Simulation summary

According to r2SCAN, P on Se's site next to Ta on W's site in 2H-WSe2 (P63/mmc) (2H polytype, at the measured lattice, charge 0, Cs symmetry) has an interatomic distance d_P–W from the defect P, averaged over 2 adjacent W atoms of 2.374 Å and a total spin magnetic moment of 0 μB.